Computed values

r2SCAN+rVV10 gives RuCp2 adsorbed on bare Ni(111) (coverage 1.20 per nm², intact) (remark: at best metastable, as a reacted form is lower in r2SCAN+rVV10) a total Bader charge summed over the adsorbate atoms, net of nuclear charge of 0.03 e, a ΔWF on adsorption of -1.34 eV and an absolute Hirshfeld spin moment of the adsorbate of 0.04 Bohr magnetons.
r2SCAN with HSE06 band edges + a hydrogenic model with r2SCAN's band mass gives Ga-site Si in IGZO [#160] (at the chemical-potential limit giving the lowest formation energy, Δμ(Si) = -3.15 eV, Δμ(Ga) = -0.8 eV (elemental references)) (remark: not checked against measurements) a defect formation energy at the valence band maximum (q = 0) of 1.05 eV.
rev-vdW-DF2 gives HN(CH3)2* → CH3NHCH2* + H* on Ru(0001) a length of the breaking C-H bond in the transition state of 1.50 Å, a magnitude of the imaginary vibrational wavenumber at the saddle point, slab kept rigid of 1021 cm⁻¹, a q_Bader(ads) at the TS of -0.04 e and a ZPVE correction to the forward barrier height of -0.16 eV.
ωB97M-V//r2SCAN+rVV10 gives Si2Cl6 on H-terminated Si(111), all top-layer Si dangling bonds capped by H (non-dissociative adsorption, θ = 0.87 nm⁻²) (remark: not checked against measurements) an adsorption energy (negative if bound) of -0.41 eV.
PBEsol ΔSCF on r2SCAN+rVV10 geometries predicts that a surface Al atom (bonded to 6 Al, and to N of the adsorbate; 0.6 Å above the adsorbate-free surface's top heavy atom; one of 2 alike) beside intact adsorbed Hf(NMe2)4 on bare Al(111) (coverage 0.91 per nm²) (remark: its lab check passed, but had no case like this) has an Al 2p3/2 core-level binding energy (CLBE, Fermi-level reference, aligned to one measured peak) of 72.95 eV and a binding energy offset of the aluminum 2p3/2 photoemission peak from the substrate's own peak of 0.31 eV.
transition-state theory on r2SCAN+rVV10 gives the reaction O-H* + Mo(NMe2)4 → O-Mo(NMe2)3* + HNMe2 (Mo(NMe2)4 = tetrakis(dimethylamido)molybdenum) at a full inhibitor layer of (dimethylamino)trimethylsilane (bound by SiMe3(NMe2) + H* → SiC3H9* + C2H7N; 2.8 per nm²), less one molecule per cell, on amorphous SiO2 with 4.1 OH per nm² (1.45 nm² cell, gas at 10 Pa) (remark: not checked against measurements; from a constrained structure, not a true saddle; its electronic state is in doubt; one patch of a glass that a learned potential made; the slab has a lower form; with estimated vibrations) a log10(net TOF / s⁻¹) at 150 °C, without competing reactions of -8.8, a log10(net TOF / s⁻¹) at 250 °C, without competing reactions of -8.1 and a log10(net TOF / s⁻¹) at 350 °C, without competing reactions of -7.6.
r2SCAN+rVV10//rev-vdW-DF2 gives adsorbed N atom on F-precovered Ir(211), F precoverage 11.0 × 10¹⁴ cm⁻² (surface cell area 1.09 nm²) (remark: the same calculation in rev-vdW-DF2 missed its lab check on clean surfaces; the layer rearranges into a higher form than its reference, and a lower one may exist) a ΔE_form (ref. NH3(g) and H2(g)) of 1.70 eV and an adsorption energy relative to that on the clean surface (positive = destabilized) of 1.47 eV.
r2SCAN gives interstitial H in beta-Si3N4 [P63/m] (charge -1, Cs symmetry, local vibrational mode: the 2nd highest of 3) a harmonic frequency shift on replacing the defect's hydrogen with deuterium of -489.1 cm⁻¹ and a harmonic isotopic frequency ratio ω_H/ω_D (D substituted for the H atom of the defect) of 1.371.
optB88-vdW//r2SCAN+rVV10 gives the reaction [C4H9S]* + MoCp2H2 → H* + [C4H9S]MoH(C5H5)2 (MoCp2H2 = bis(cyclopentadienyl)dihydridomolybdenum) at a full inhibitor layer of butanethiol (bound by BuSH → C4H9S* + ½ H2; 5.6 per nm²) on clean TiN(100) surface (1.78 nm² supercell) (remark: not checked against measurements; from a constrained structure, not a true saddle; the reference layer relaxed to a lower form) an apparent barrier (transition state vs. separated reactants) of 4.11 eV and an E_a from the adsorbed state of 4.64 eV.
scalar-relativistic r2SCAN predicts that a pair of neutral Tc and Pd atoms in vacuum (head-on approach along the lowest potential curve found, at the stated c.m. energy) (remark: not checked against measurements; r2SCAN's free Tc atom has a configuration that isn't the lowest in CCSD(T)) has a distance of closest approach r_0 at E = 1 eV of 1.829 Å, a distance of closest approach r_0 at E = 3 eV of 1.752 Å, a distance of closest approach r_0 at E = 10 eV of 1.594 Å, a distance of closest approach r_0 at E = 30 eV of 1.380 Å, a distance of closest approach r_0 at E = 100 eV of 1.135 Å and a distance of closest approach r_0 at E = 300 eV of 0.914 Å.
harmonic transition-state theory on rev-vdW-DF2 gives the elementary step cyclo-CH(SiI)CHCHCHCH* → (Cp)* + SiI* on the Si termination of MnP-type RhSi(011) (lattice parameters b < a < c) (remark: this method missed its lab check on barriers; further bonds break past the saddle) a log10 of the rate constant of the forward reaction in s⁻¹ at 200 °C of 6.3, a log10 of the rate constant of the forward reaction in s⁻¹ at 300 °C of 7.6, a log10 of the rate constant of the forward reaction in s⁻¹ at 400 °C of 8.5 and a base-10 logarithm of the per-site reverse rate constant in s⁻¹ at 300 °C and unit coverages of 11.8.
LDA on r2SCAN+rVV10 geometries predicts that H⁺ attached to O at the 180° (110) DW in polar o-phase HfO2 (Pca2_1) (with the tetragonal pattern reversed and the polar layers in register, charge +1, defect at (0.25, 0.75, 0.25) of the non-polar parent's cell, 3-fold O site, one defect per 73 Å² of wall) (remark: not checked against measurements; uncorrected for its images' field, which can attract the wall) has a defect–domain-wall binding energy (positive = attractive) of 0.165 eV and an abs(E_domain 1 − E_domain 2) of the defect of 0.001 eV.
PBEsol on rescaled r2SCAN geometries predicts that a free-standing [100] nanowire (d = 1.73 nm) of scandium trialuminide [#221] (56 atoms/cell, cell formula Al42Sc14) has a DOS at E_F of 0.257 states/(eV atom).
r2SCAN-D4/SMD//B3LYP-D4 gives the aqueous cleavage of the Si-O bond of Si(OSiH3)2(OH)-OSiH3 (a cluster model of SiO2) by water (helped by NH4⁺) (3 further explicit waters, etchant at 1 mol/L, associative path) (remark: this method missed its lab check; the change with temperature is unreliable) a per-bond log10 TST rate (rate in s⁻¹) for 1 M etchant at T = 80 °C of -0.6.
PBE0-D3(BJ) predicts that the gas-phase reaction ZnMe(NHtBu) → ZnMe(NH2) + Me2C=CH2 (remark: not checked against measurements) has an enthalpy of activation at 298 K (one step) of 257.6 kJ mol⁻¹ and an activation entropy ΔS‡ at T = 298 K and p = 1 bar for a single step of -3 J/(mol K).
LDA on r2SCAN+rVV10 geometries predicts that the 180° domain boundary on (11-20) in wurtzite Zn0.917Be0.083O (armchair inversion domain boundary, single random configuration of 240 sites) (remark: not checked against measurements) has a wall energy of 225 mJ/m² and a mean domain-wall motion barrier (rigid planar wall, one step) of 153 mJ/m².
LDA on r2SCAN geometries predicts that the (0001) I2 intrinsic stacking fault in cadmium monosulfide [#186] (2% in-plane biaxial compression) has an electron potential-energy step across the fault, towards the cation face of -0.037 eV.
r2SCAN+rVV10 predicts that Cr interstitial impurity inside a free-standing trigonal-prismatic (2H) MoTe2 monolayer (remark: not checked against measurements) has a binding energy of the free neutral atom to the sheet (positive if bound) of 2.17 eV.
ωB97M-V//ωB97X-D3(BJ) predicts that the gas-phase ion-pair formation e⁻ + LuS → Lu⁺ + S⁻ + e⁻ (remark: not checked against measurements) has a thermodynamic energy threshold E_thr at 0 K of 8.13 eV.
PBEsol predicts that the Σ17 (530)[001] symmetric tilt grain boundary in bcc Fe (remark: the same calculation in r2SCAN missed its lab check) has a specific grain boundary energy of 1.913 J/m².
HSE06+rVV10 on r2SCAN+rVV10 geometries predicts that Co adatom on substrate-free graphene with a V_2 (divacancy) defect (remark: not checked against measurements; leaving the opening costs more; this method shows no barrier at that structure) has an energy barrier for passing through the monolayer from the landing site of -0.06 eV.
r2SCAN on r2SCAN+rVV10 geometries predicts that a free-standing ZrO2 slab (parent phase: polar orthorhombic Pca21, orientation: (011), cation layers: 8) (polar axis along c, 4 H2O adsorbed on each surface per 38 Å² cell) (remark: not checked against measurements; some molecules are loosely bound and turn easily; sensitive to the arrangement of H) has an E_vac(P+ face) − E_vac(P− face) of -0.87 eV.
DD-RSH-CAM predicts that Al-site Ag in sapphire (aluminum(III) oxide) has a spectral width of the emission at room temperature (e⁻ capture, initial q = -1) of 0.86 eV.
r2SCAN+rVV10 predicts that a free-standing (10-11) film of 8 cation layers cut from hexagonal (P-3m1) La2O3 (bare slab, Miller indices for a 3.9 × 3.9 × 6.1 Å cell) (remark: not checked against measurements) has an out-of-plane distance between metal-ion layers 1 and 2, numbered from each free surface and averaged over the two of 3.002 Å, an out-of-plane distance between metal-ion layers 2 and 3, numbered from each free surface and averaged over the two of 2.930 Å, an out-of-plane distance between metal-ion layers 3 and 4, numbered from each free surface and averaged over the two of 2.944 Å and an out-of-plane distance between metal-ion layers 4 and 5, numbered from each free surface and averaged over the two of 2.985 Å.
r2SCAN gives a Ge dangling bond (backed by two O and one Ge) with added H near the interface of GeO2 on Ge(001) (model 2) (depth in a-GeO2 = 1.2 Å, relative to interface 1) (remark: one site in one model; shallow levels aren't counted; a lower structure may be missing) a q for all E_F within the Ge band gap of 0.00 e.
optB88-vdW//rev-vdW-DF2 gives the elementary step *MoCl3 → *MoCl2 + *Cl on tetragonal-phase MoSi2(110) with mixed Mo/Si termination (remark: the same calculation in rev-vdW-DF2 missed its lab check; no saddle, and the path may rise further) a proposed-path barrier height above the adsorbed initial state of 0.06 eV.
transition-state theory on r2SCAN+rVV10 predicts that the reaction RuO4 → RuO3* + O* at a full inhibitor layer of pyrrole (bound by pyrrole → C4H4N* + ½ H2; 4.0 per nm²) on clean Cu(111) surface (in-plane cell area 1.48 nm², pressure of the gas 10 Pa) (remark: not checked against measurements; the inhibitors move aside, over an unknown barrier; the product can fall back, so it assumes a further step that takes 1 s; with estimated vibrations) has a log10(net TOF / s⁻¹) at 150 °C, without competing reactions of -6.6, a log10(net TOF / s⁻¹) at 250 °C, without competing reactions of -5.2 and a log10(net TOF / s⁻¹) at 350 °C, without competing reactions of -4.2.
r2SCAN+rVV10 predicts that the initially bare amorphous HfO2 surface after substitution of 2 Br for each of 0.8 O atoms per nm² (1.20 nm² surface cell) (remark: one patch of a glass that a learned potential made) has a n_bb,broken per simulation cell of 0.0.
PBE0-D3(BJ)//ωB97X-D3(BJ) predicts that the gas-phase dissociative ionization e⁻ + SnCl4(SMe2) → SnCl3(SMe2)⁺ + Cl + 2 e⁻ (remark: not checked against measurements) has a thermodynamic energy threshold E_thr at 0 K of 10.05 eV.
rev-vdW-DF2 gives the CoSi2(110) slab with one I atom substituted at the Si site 3.8 Å below its Co/Si-terminated surface (remark: this method missed its lab check on pure metals) a ΔE for host + HI(g) → host with I replacing one Si + ½ H2(g) + Si(s) of 3.37 eV.
RPBE gives near-interface V_O in a HfO2/SiO2/Si(001) heterostructure (0.3 Å into the Si from interface 1, the upper (001) face of Si against SiO2, total charge 0, reaction: among the atoms of Si-Si + HCl, a step that breaks Si-Si, Hf-Cl and O-H and forms Si-H, Si-Cl and Si-H) (remark: one path at one site in one model; an end point may not be fully relaxed; not checked against measurements) an energy change from the isolated neutral site and gaseous HCl to the initial state of -0.26 eV.
transition-state theory on r2SCAN+rVV10 gives the etch step HCl(g) → Cl (on 1 Ga) + H (on 1 As) (HCl splitting its H-Cl bond, starting over Ga and As) on pristine GaAs(110) (1.35 nm² surface cell) (remark: not checked against measurements; a barrierless path may exist; a lower path may exist) a log10 of the rate of passage through the TS in s⁻¹ per free site from the gas-phase reactant at 1 Torr and 25 °C of 2.6, a log10 of the rate of passage through the TS in s⁻¹ per free site from the gas-phase reactant at 1 Torr and 250 °C of 2.6, a log10 of the rate of passage through the TS in s⁻¹ per free site from the gas-phase reactant at 1 Torr and 600 °C of 2.8, a common logarithm of the rate coefficient in s⁻¹ for crossing the barrier from the adsorbed state at 25 °C of 6.4, a common logarithm of the rate coefficient in s⁻¹ for crossing the barrier from the adsorbed state at 250 °C of 8.4 and a common logarithm of the rate coefficient in s⁻¹ for crossing the barrier from the adsorbed state at 600 °C of 9.5.